DFT results

We ran r²SCAN+rVV10 with HSE06 band edges on Pm-3m NiAl(110) on Fm-3m GeTe(100) (remark: this method failed a lab check: a barrier's change between two metals on one substrate) and found that its electron barrier is 0.51 eV and its hole barrier is -0.23 eV.
When crystalline Zr3ScC4 in contact with a-Al2O3, interfacial oxygen 7 nm⁻² is calculated with DFT (r2SCAN) (remark: a learned potential made the glass), the work function of the parted electrode is 4.699 eV.
We ran r²SCAN+rVV10 on cubic Nb(100) on an orthorhombic GeSe(100) substrate (remark: this method failed a lab check: work of separation) and found that its work of separation is 3.43 J/m².
When Hf on BP(001) is calculated with r²SCAN with HSE06 band edges (remark: this method failed a lab check: a barrier's change between two contacts on one III–V crystal; this method failed a lab check: a barrier's change between two nitrides or other such compounds on Si or Ge), the electron barrier is 0.57 eV and the hole barrier is 1.38 eV.
We ran r²SCAN+rVV10 on cubic ScSb(100) on a hexagonal NiAs(10-10) substrate and found that its work of separation is 0.96 J/m², its shortest distance across is 2.63 Å and its contact potential is -0.82 eV.
When BaPt in contact with a-HfO2 is calculated with r²SCAN with HSE06 band edges (remark: a learned potential made the glass; doubtful), the hole barrier is 4.613 eV.
When the TiN(111)/GaN(10-10) contact is calculated with hybrid DFT (HSE06) (remark: an idealized interface; the same calculation in r2SCAN failed its lab check on Si and Ge), the electron barrier is 0.93 eV and the hole barrier is 2.27 eV.
We ran r²SCAN+rVV10 on cubic TiW(110) [bcc (110)] on a tetragonal BaSrTi2O6(100) [perovskite (110)] substrate and found that its shortest distance across is 2.05 Å and its interface dipole is 0.81 eV.
We ran r²SCAN with HSE06's opening on a-SiO2/largely crystalline HfO2 with a layer of (Ti,Dy)O_x, Ti:Dy = 75:25 (remark: a learned potential made the glass; 4f levels left out) and found that its calculated slab gap is 4.250 eV.
We ran DFT (r2SCAN) on ScCu on diamond(111) and found that its interface energy is 1.54 J/m².
When largely disordered CuTi on amorphous HfSiO4 with 4.5 O/nm² between them is calculated with DFT (r2SCAN) (remark: a learned potential made the glass), the work function of the parted electrode is 3.806 eV.
We ran r²SCAN+rVV10 on cubic BN(110) on a hexagonal Ti(0001) substrate (remark: this method missed its lab check) and found that its static permittivity of the film along the normal is 7.14.
We ran r²SCAN+rVV10 on cubic InSb(111)A on a tetragonal NbBO4(110) substrate and found that its work of separation is 0.40 J/m², its shortest distance across is 2.41 Å and its interface dipole is -0.93 eV.
When Fd-3m C(111) on P63/m Si3N4(0001) is calculated with r²SCAN+rVV10, the shortest distance across is 1.53 Å.
We ran r²SCAN+rVV10 on the Al(100)–1L-GeSe interface and found that its unrelaxed work of separation is 0.688 J/m², its spacing is 2.80 Å, its work function of the contact is 4.412 eV and its change of vacuum level on adding the sheet is -0.090 eV.
When P63/mmc La(0001) on R-3m YOF(0001) is calculated with r²SCAN+rVV10 with HSE06 band edges (remark: this method failed a lab check: a barrier's change between two metals on one substrate), the electron barrier is 1.48 eV and the hole barrier is 5.18 eV.
Experimentally, the interface of InN with GaAs has a valence band offset of 0.94 eV (in size, (111) face, InN on GaAs(111), type II, photoemission) and a conduction band offset of 1.66 eV (in size, (111) face, InN on GaAs(111), type II, photoemission). We ran r²SCAN+rVV10 on hexagonal InN(11-20) on cubic GaAs(110) (remark: this method missed its lab check) and found that its valence offset (film less substrate) is -0.61 eV and its conduction offset (film less substrate) is -1.47 eV.
When IrRh on amorphous Al2O3 is calculated with r²SCAN with HSE06 band edges (remark: a learned potential made the glass; doubtful), the hole barrier is 3.469 eV.
When orthorhombic VB(010) on a rhombohedral Bi2Se3(0001) substrate is calculated with r²SCAN+rVV10, the shortest distance across is 2.42 Å and the interface dipole is -0.96 eV.
When the Bi–GaN(0001) interface is calculated with r²SCAN with HSE06 band edges (remark: this method failed its lab check), the electron barrier is 0.59 eV and the hole barrier is 2.56 eV.
We ran r²SCAN+rVV10 on cubic YB6(110) on a tetragonal Dy2O2Te(103) substrate and found that its shortest distance across is 1.47 Å and its interface dipole is 2.31 eV.
When tetragonal CdSnAs2(110) on cubic InAs(110) is calculated with r²SCAN+rVV10 with HSE06 band edges (remark: not checked against measurements), the valence offset (film less substrate) is 0.06 eV and the conduction offset (film less substrate) is -0.04 eV.
When Si substituting for In at the Au(001)/InP(001) interface (1.43×10¹⁴ cm⁻²) is calculated with DFT (r2SCAN) (remark: a nearly equal site gives another shift; the reference site may not be converged; an idealized interface; this method failed its lab check on Si and Ge), the segregation energy (from the interior of InP) is -0.65 eV.
When cubic PbS(100) on a monoclinic XeF3(11-1) substrate is calculated with r²SCAN+rVV10, the work of separation is 1.36 J/m², the shortest distance across is 2.23 Å and the interface dipole is -1.06 eV.